Calculated properties

formula	symmetry	case	functional	theoretical electronic band gap [eV]
LaNiGa3	I-4m2	-	PBEsol	0.00
Li2CaAg2P2(10-11)	No. 166	slab thickness = 10.9 Å	HSE12	1.13